DFT results

low-cristobalite SiO₂(101) (single-silanol coverage: 4.9 nm⁻²), band of the antisymmetric C-H stretch of CH3 bonded to O (4 modes per cell) at the reacting site after the step O-H* + Si(nPr)(OMe)3 → O-Si(nPr)(OMe)2* + MeOH, 1.6 nm² per periodic cell / PBEsol (remark: not checked against measurements; the product may have lower forms; rough, from few k-points) / infrared intensity per cell, sum of the two in-plane polarizations: 50 km/mol
Si(100)-(2×1) with coadsorbed NH₂ and H (one pair per dimer, all NH₂ along one edge of the dimer row), band of the antisymmetric Hf-Cl stretch of Cl bonded to Hf (mixed with the motion of the slab's own bonds; one mode per cell) at the reacting site after the step N-H* + HfCl4 → N-HfCl3* + HCl, 1.2 nm² per periodic cell / PBEsol (remark: not checked against measurements; the product may have lower forms; less sure, as it couples to atoms that were held) / IR intensity per cell with the field normal to the surface: 1.6 km/mol
hydroxylated α-Al2O3(0001), with 15.3 bridging OH per nm², band of the Hf-O stretch of O bonded to two Al and Hf (mixed with the skeletal bend at Al bonded to six O; Al-O stretch of O bonded to two Al and Hf; one mode per cell) at the reacting site after the step O-H* + HfI4 → O-HfI3* + HI, 1.4 nm² cell / PBEsol (remark: not checked against measurements; the product may have lower forms; rough, from few k-points) / infrared intensity per cell, sum of the two in-plane polarizations: 230 km/mol
hydroxylated monoclinic HfO₂(1̄11) with terminal and bridging OH densities of 2.3 and 2.3 nm⁻² respectively, band of the antisymmetric C-H stretch of CH3 bonded to Si (6 modes per cell) at the reacting site after the step O-H* + SiMe3Cl → O-SiMe3* + HCl, 1.3 nm² per periodic cell / r2SCAN+rVV10 (remark: not checked against measurements; the product may have lower forms) / IR intensity per cell with the field normal to the surface: 19 km/mol
β-Si3N4(0001) with 6.0 NH2 and 6.0 NH per nm², band of the antisymmetric N-H stretch of weakly hydrogen-bonded NH2 bonded to Si (3 modes per cell) at the reacting site before the step N-H* + Si(nPr)Cl3 → N-Si(nPr)Cl2* + HCl, 1.5 nm² cell / PBEsol (remark: not checked against measurements) / IR intensity per cell with the field normal to the surface: 23 km/mol
AlN(101̄0) slab with a single H adsorbed on every top-layer N and a single NH₂ on every top-layer Al, band of the rock of NH2 bonded to Al (mixed with the Al-N stretch of NH2 bonded to Al; 4 modes per cell) at the reacting site before the step N-H* + Hf(NMe2)4 → N-Hf(NMe2)3* + HNMe2, 0.9 nm² per periodic cell / rev-vdW-DF2 (remark: not checked against measurements; less sure, as it couples to atoms that were held) / IR intensity per cell with the field normal to the surface: 58 km/mol
GaN(101̄0) slab with a single H adsorbed on every top-layer N and a single OH on every top-layer Ga, band of the O-H stretch of weakly hydrogen-bonded OH bonded to Ga (6 modes per cell), 1.0 nm² per periodic cell / rev-vdW-DF2 (remark: not checked against measurements) / IR intensity per cell with the field normal to the surface: 57 km/mol
otherwise hydrogen-terminated Ge(110) surface, band of the Ge-H stretch of GeH bonded to four Ge (one mode per cell) at the reacting site after the step GeH3* → GeH* + H2(g) (at two bonded surface atoms (Ge-GeH3 and Ge-H)), 1.4 nm² per periodic cell / r2SCAN+rVV10 (remark: not checked against measurements; this method's intensities are noisy on Si and Ge, and weak ones by twofold or more; the product may have lower forms) / IR intensity per cell with the field normal to the surface: 4.5 km/mol